Calculated properties

- MgZrSiO5 (No. 9): MACE-MPA-0 (machine-learned potential) V/N 13 Å3/atom
- D022-type Ni3Al: MACE-MPA-0 (machine-learned potential) V/N 11 Å3/atom